| crystal | symmetry | functional | result |
|---|---|---|---|
| SbP$_2$O$_7$ | P2$_1$/c, no. 14 | r²SCAN | principal EFG component V$_{zz}$ at the Sb site 3.44 ×10²¹ V/m²; asymmetry parameter of the electric field gradient at Sb 0.40; Sb quadrupolar coupling magnitude 45.1 MHz; highest pure quadrupole resonance frequency of antimony 13.1 MHz |
| Ca7RhN6 | Ibam | r²SCAN | principal EFG component V$_{zz}$ at the Rh site 1.55 ×10²¹ V/m²; asymmetry parameter of the electric field gradient at Rh 0.52 |